monoclinic HfO2 [P21/c], Ba on Hf's site next to Ta on Hf's site, charge 0, spin 1/2, about C1 symmetry, nucleus: Ta with 7 O at 1.85 to 2.24 Å, part of the defect, 4.68 Å from the atom with the most spin; HSE06 hybrid DFT (remark: this charge is never the stable one); net spin on the atom (in its Voronoi cell): 0.000 electrons
4H-SiC [P63mc], vanadium (V, which isn't a vacancy) on Si's site next to interstitial H, 4H polytype, charge -1, spin 1/2, on the hexagonal site of Si, about Cs symmetry, nucleus: C with 3 Si at 1.84 to 1.87 Å and 1 V at 2.00 Å, 2.0 Å from the atom with the most spin, mean of 2 alike; r2SCAN on HSE06 geometries; net spin on the atom (in its Voronoi cell): -0.010 electrons
ordered Hf0.5Zr0.5O2 [Pc], V_O-Sr_Hf, polar orthorhombic phase, Hf and Zr in alternate (001) planes, charge -1, spin 1/2, on the O site with 2 Hf and 1 Zr at a mean 2.11 Å, about C1 symmetry, nucleus: Sr with 7 O at 2.33 to 2.89 Å, part of the defect, 3.67 Å from the atom with the most spin; PBEsol on HSE06 geometries; net spin on the atom (in its Voronoi cell): 0.150 electrons